Simulation summary

Calculations on ruthenium occupying aluminum sites at a Σ7 (321)/[-111] symmetrical tilt boundary in RuAl with the CsCl structure (3.0 solute atoms per nm²) with DFT (r2SCAN) yield a minimum Ru–Ru separation of 2.36 Å, a nearest-neighbour Ru–Al spacing (minimum) of 2.76 Å, a q<sub>Bader</sub>(Ru solute) of -0.21 e and a GB expansion along the plane normal, referenced to the clean GB of 0.09 Å.
With DFT (r2SCAN), we obtain for the symmetric tilt grain boundary in hcp Ru with tilt axis [1-210] and grain boundary plane (10-17) a minimum Ru–Ru separation of 2.48 Å.